r2SCAN+rVV10 predicts that Li$_2$Si$_6$O$_{13}$ in Ccc2 has an ε$_s$ of 4.5.
HSE gives rhombohedral zinc chloroborate boracite a theoretical band gap of 6.83 eV.